Task: estimate the r2SCAN+rVV10 result for monolayer MoS2 with 1.4 S per nm² replaced by Cl (1.40 nm² cell) (remark: from a provisional projection).
Answer: Cl-Mo ICOHP (avg.), added Cl attached to 3 Mo -2.05 eV and mean BO(Cl–Mo) by ICOBI, added Cl bonded to 3 Mo 0.33